We ran r²SCAN on a (010) slab of Zr₃Co₂Ga₄ in C2/m, monoclinic (8.1 Å film) and found that its density of states within about 0.2 eV of the Fermi level is 0.684 states/eV per atom.

When a (112̄0) slab of MgPb₂S₂Se in P3m1, trigonal (8.1 Å film) is calculated with r²SCAN, the surface energy is 0.30 J/m².

When AuIn8 in I4/mmm is calculated with LDA, the density of states within about 0.2 eV of the Fermi level is 0.430 states/eV per atom.

We ran HSE06 on a Cd_Tl center (site 2 of 2) in SrTl₂SnCl₆ in R3, rhombohedral (1 in 8) and found that its theoretical widest gap near the Fermi level is 2.145 eV, its theoretical gap between filled and empty levels is 1.241 eV, its net spin moment of the cell is 1 μB and its largest spin moment on one atom is 0.465 μB.

When ordered Ba₁.₅Sr₀.₅MgSi₂O₇ in Cm, monoclinic is calculated with HSE06, the theoretical band gap is 6.29 eV.

When Ag6SnSb in P4/mmm is calculated with PET-OMAD-S (machine-learned potential), the volume is 18.3 Å³ per atom.

We ran HSE06 on Y4C2Te in R-3m and found that its theoretical band gap is 0.00 eV.

When a (110) slab of Au₂Ag₃Cu₂ in Cmmm, orthorhombic (12.0 Å film) is calculated with r²SCAN, the mean distance to the nearest neighbour is 2.616 Å, the distance between the film's outermost nuclei is 11.17 Å and the shortest distance between two atoms is 2.418 Å.

We ran HSE06 on an Arᵢ⁰ center in silicon(IV) oxide in Cmc2₁, orthorhombic (24-atom cell) and found that its theoretical widest gap near the Fermi level is 7.479 eV and its theoretical gap between filled and empty levels is 7.479 eV. In experiments on undoped SiO2 (phase not stated), the band gap is 9.0 eV (300 K).

We ran PBEsol on a (101̄0) slab of Ru₃Ir₂Co in P3̄m1, trigonal (4.6 Å film) and found that its magnetic moment is 0.33 μB per atom.

We ran PET-OMat-S (machine-learned potential) on the (10-10) surface of ZnHfN2 in R-3m (9.5 Å film) and found that its surface energy is 1.91 J/m².

We ran OFR2 on the (11-20) surface of MgZn4S4Te in R3m (5.9 Å film) and found that its electron affinity is 3.30 eV.

When the (0001) surface of PdNi2Sn4 in R-3m (8.9 Å film) is calculated with HISS, the work function is 3.94 eV.

When a Ti_Y center (site 1 of 3) in Y₃Sc₂In₂N₇ in R3m, rhombohedral (1 in 9) is calculated with HSE06 (remark: doubtful: it includes the strain energy of another functional's geometry), the substitution energy is 0.89 eV.

When a (112̄0) slab of Rb₃OI in P6₃/mmc, hexagonal (15.4 Å film) is calculated with MS-PBEl, the ionization energy is 1.59 eV.

When a (001) slab of lanthanum diarsenide in P2₁/c, monoclinic (5.1 Å film) is calculated with HSE06, the theoretical band gap is 0.42 eV.

We ran HSE12s on a two-dimensional crystal of HfNbSn₂S₈ and found that its work function is 5.79 eV.

We ran r²SCAN on a Pt_Ni center in Ru₂NiB₂ in P4/mbm, tetragonal (1 in 8) and found that its lattice constant a is 5.384 Å, its lattice constant c is 3.377 Å, its mean distance from the doped site to its 4 nearest neighbours is 2.229 Å and its change in volume per atom is 1.646 %.

When L12 FePt₃ in Pm3̄m, cubic is calculated with LDA (remark: not the ground state), the density of states within about 0.4 eV of the Fermi level is 1.119 states/eV per atom, the spin polarisation near the Fermi level is -39.29 % and the largest spin moment on one atom is 3.125 μB. When FePt3 (Pm-3m) is measured, the ordered moment is 3.3 μB (for Fe).

We ran r²SCAN on a Pb_Al center in YCuAl in P31m, trigonal (1 in 9) and found that its substitution energy is 0.29 eV.

We ran PBEsol on a Pd_Pt center in Mg₂Sc₃Pt₃ in P6₃/mcm, hexagonal (1 in 12) and found that its density of states within about 0.4 eV of the Fermi level is 0.713 states/eV per atom.

When K₂PtTe₂ in Immm, orthorhombic is calculated with PBEsol (remark: doubtful), the electron effective mass is 0.37 electron masses.

When TaW₆Mo in Cmmm, orthorhombic is calculated with MGGAC, the density of states within about 0.4 eV of the Fermi level is 0.367 states/eV per atom.

When YScSn in P4/nmm, tetragonal is calculated with PBEsol, the lowest optical phonon at the zone centre (negative if imaginary) is 74.55 cm⁻¹.